First-principles data

Within DFT-LDA, Sc6IrRh3Cu2 [#8] (remark: doubtful: it includes the strain energy of another functional's geometry) is found to have an E_mix (ref. Sc3Ir2Cu and Sc3Rh2Cu, both Cmmm) of -2.876 meV atom⁻¹.
Within SOGGA, Sc3IrRhCu [#12] (remark: doubtful: it includes the strain energy of another functional's geometry) is found to have an E_mix (ref. Sc3Ir2Cu and Sc3Rh2Cu, both Cmmm) of -4.055 meV atom⁻¹.